DFT results

bare anatase TiO2(001), etch step CH3F(g) → CH3 (on 1 O) + F (on 1 Ti), with the surface's Ti-O parted (CH3F breaking its C-F bond), 1.28 nm² cell by r2SCAN+rVV10 (remark: the saddle covers only a later part of the step; the surface is metastable, as it has a lower form) → F-C separation at the saddle point (bond broken in the reaction) 1.99 angstrom, ν_imag of the transition state (lower bound) 572 cm⁻¹
bare WZ ZnO (10-10) surface, etch step CH2F2(g) → CH2F (on 1 O and 1 Zn) + F (on 1 Zn), with the surface's Zn-O formed, and Zn-O parted (CH2F2 breaking its C-F bond), 1.34 nm² cell by r2SCAN+rVV10 → scissile F–C bond length in the transition structure 1.93 angstrom, transition-state imaginary frequency ν‡ (lower limit) 412 cm⁻¹